Computed values

bare, unpassivated (111) Cu₂O, Si atom (bonded to 2 N and 2 C) of intact adsorbed SiMe2(NMe2)2, coverage = 0.81/nm2
functional: r2SCAN+rVV10
remark: another termination may be more stable; the surface is metastable, as it has a lower form
shortest bond length Si-N: 1.73 Å
longest bond length Si-N: 1.83 Å
shortest bond length Si-C: 1.85 Å
longest bond length Si-C: 1.87 Å
height above the adsorbate-free surface's top heavy atom: 2.8 Å

bare β-Si₃N₄ (101̄0) surface, surface Si atom (bonded to 3 N, and to N of the adsorbate; 0.4 Å above the adsorbate-free surface's top heavy atom; one of 2 alike) beside intact adsorbed Hf(NMe2)4, coverage = 0.76/nm2
functional: r2SCAN+rVV10
remark: at best metastable, as a reacted form is lower; a bond of the surface opens
shortest bond length Si-N: 1.67 Å
longest bond length Si-N: 1.75 Å
bond length Si-N (to the adsorbate): 1.85 Å